Computed values

crystal; system; functional; remark; (+6/+4) charge transition level above the a-In₂O₃ VBM [eV]
V_O–S complex near the a-HfO₂/a-In₂O₃ interface; a-HfO₂ side of interface 1, d = 1.0 Å; DFT-HSE06; "one site in one model; a metastable level; includes a wider rearrangement of the stack; its depth differs with its charge; this method missed its lab check"; 1.52